Computed values

## Zn at the [001] Σ13 (510) symmetric tilt grain boundary in bcc Mo, one solute atom per 0.76 nm²
DFT (r2SCAN) results
remark: not checked against measurements
E_seg^FS (substitutional site in bulk Mo → most stable site on either fracture surface, negative = bound): -1.89 eV